| Formula | Space group | System | Functional | Surface formation energy [J/m^2] |
|---|---|---|---|---|
| MgH2Se2O8 | P21/c | (010) surface, ending in half a plane of O over Se, O, half a plane of O, O, H, Mg, H, O, 2 O, O, Se, Se, O, 2 O and O | r²SCAN | 0.40 |
| BaPr2NiO5 | Immm | (010) facet, terminated by 2 O, with BaPr2NiO beneath | r2SCAN+U | 0.83 |
| EuRh2P2 | I4/mmm | (001) facet, terminated by half a plane of Eu, with P beneath | r²SCAN | 0.96 |
| α-Cu(IO3)2 | - | (100) facet, O-terminated, with O and O beneath | r²SCAN | 0.45 |